## Al2Zr2Se3S3 (Pm), on the lattice of Sc2Zr2Se3S3
r2SCAN meta-GGA results
average nearest-neighbor distance: 2.551 Å
average of the 6 shortest interatomic distances from the Al site: 2.549 Å

## Ca2Co3Zn (R-3m), on the lattice of Ca2Rh3Zn
DFT (PBEsol) results
average nearest-neighbor distance: 2.731 Å
average of the 12 shortest interatomic distances from the Co site: 2.867 Å

## Pd3Si4 (#12), (001) biaxial strain, ε∥ = +2%, ε⊥ = 0
r2SCAN meta-GGA results
average nearest-neighbor distance: 2.466 Å
minimum distance from Si to its nearest neighbors: 2.368 Å
maximum first-shell Si–neighbour separation r_max: 2.795 Å

## CmCl3 (#176), shear strain of +2.4% between the [11-20] and [1-100] directions
DFT (PBEsol) results
average nearest-neighbor distance: 2.824 Å
d_min(Cm–1NN): 2.818 Å
d_max (Cm to first-shell neighbours): 2.921 Å

## B4P3As (#156), shear strain of +3.6% between the [11-20] and [1-100] directions
DFT (PBEsol) results
average nearest-neighbor distance: 1.962 Å
minimum distance from B to its nearest neighbors: 1.954 Å
maximum first-shell B–neighbour separation r_max: 2.084 Å

## tetragonal zircon bismuth orthovanadate, (001) biaxial strain, ε∥ = +2.4%, ε⊥ = 0
r2SCAN meta-GGA results
average nearest-neighbor distance: 1.850 Å
minimum distance from Bi to its nearest neighbors: 2.463 Å
maximum first-shell Bi–neighbour separation r_max: 2.514 Å

## Sr2Fe4GeP3 (#38), shear strain of +2.25% between the [100] and [010] directions
r2SCAN meta-GGA results
average nearest-neighbor distance: 2.383 Å
minimum distance from Ge to its nearest neighbors: 2.302 Å
maximum first-shell Ge–neighbour separation r_max: 2.321 Å

## Na2H4InO4Br (P4/nmm), on the lattice of Na2H4InO4Cl
HSE06 hybrid DFT results
average nearest-neighbor distance: 1.417 Å
average of the 4 shortest interatomic distances from the Br site: 2.416 Å

## Li3CeSb2 (#164), shear strain of +3.6% between the [11-20] and [1-100] directions
DFT (PBEsol) results
average nearest-neighbor distance: 2.783 Å
minimum distance from Li to its nearest neighbors: 2.687 Å
maximum first-shell Li–neighbour separation r_max: 3.207 Å

## Mo3Pt3Co2 (Pmm2), +3% shear strain between [001] and [100]
DFT (PBEsol) results
average nearest-neighbor distance: 2.584 Å
minimum distance from Mo to its nearest neighbors: 2.480 Å
maximum first-shell Mo–neighbour separation r_max: 2.909 Å

## CuAl2PSe2 (#119), at the lattice parameters of CuAl2PTe2
HSE06 hybrid DFT results
average nearest-neighbor distance: 2.510 Å
average of the 4 shortest interatomic distances from the Se site: 2.561 Å

## Ru2FeAl (#225), moments at tetrahedral angles
DFT (PBEsol) results
average nearest-neighbor distance: 2.554 Å